Calculated properties

Calculations on the neutral point defect V(Ge) (4-fold site) in Sr2Pt4NiGe3 (P-4m2) (supercell size: 30 atoms, reference: pure elements) with BEEF-vdW (remark: doubtful: it includes the strain energy of another functional's geometry) yield an energy of formation of 1.40 eV.

Calculations on the neutral point defect V(Zr) (next to 3 Pd, 12 Zn and 1 Zr) in Zr3PdZn8 (Cm) (supercell size: 36 atoms, reference: pure elements) with r2SCAN+SOC (remark: doubtful: it includes the strain energy of another functional's geometry) yield an energy of formation of 2.46 eV.

With HSE06, we obtain for the neutral point defect O(i) in Ir2CoNiAl4 (P4/mmm) (supercell size: 32 atoms, reference: pure elements) (remark: doubtful: it includes the strain energy of another functional's geometry) an energy of formation of -1.06 eV.

Calculations on a neutral C vacancy (next to 4 Nb and 2 V) in NbVC (C2/m) (36-atom cell, from the pure elements) with PBEsol yield an energy of formation of 2.51 eV.

With PET-MAD-S 1.6 (machine-learned potential), we obtain for a neutral Al-on-Ti antisite in TiRu2Al (P4/mmm) (32-atom cell, from the pure elements) an energy of formation of 0.26 eV.

Calculations on the neutral point defect V(Se) (3-fold site) in CrSn4Se8 (R-3m) (supercell size: 26 atoms, reference: pure elements) with PBEsol yield an energy of formation of 0.88 eV.

With SOGGA11, we obtain for the neutral point defect P(i) in Na3Ba3PBi2 (P31m) (supercell size: 27 atoms, reference: pure elements) (remark: doubtful: it includes the strain energy of another functional's geometry) an energy of formation of 0.72 eV.

With r2SCAN, we obtain for the neutral point defect V(O) in CaPdSeO6 (P312) (supercell size: 27 atoms, reference: pure elements) an energy of formation of 2.44 eV.

Calculations on a neutral Y vacancy (next to 12 Cu, 1 Mg and 3 Y) in MgY3Cu8 (Cm) (36-atom cell, from the pure elements) with r2SCAN yield an energy of formation of 0.79 eV.

With PBEsol, we obtain for a neutral P vacancy (site 2 of 4) in Ga7P4As2Sb (Cm) (42-atom cell, from the pure elements) an energy of formation of 1.78 eV.

Calculations on a neutral Ti-on-Hf antisite (site 2 of 2) in Hf3TiN4 (P4/mmm) (32-atom cell, from the pure elements) with r2SCAN yield an energy of formation of -0.03 eV.

With HSE06, we obtain for the neutral point defect Na(Ca) in NaCaLuH6 (P-6) (supercell size: 54 atoms, reference: pure elements) (remark: doubtful: it includes the strain energy of another functional's geometry) an energy of formation of 4.26 eV.